{"compound": "ordered YSi0.5Ge0.5", "space_group": "Amm2", "method": "revTPSS", "remark": "doubtful: it includes the strain energy of another functional's geometry", "mixing energy relative to YSi and YGe in the Cmcm structure [meV/atom]": 6.924}
{"compound": "ordered YSi0.25Ge0.75", "space_group": "Cm", "method": "revTPSS", "remark": "doubtful: it includes the strain energy of another functional's geometry", "mixing energy relative to YSi and YGe in the Cmcm structure [meV/atom]": 3.766}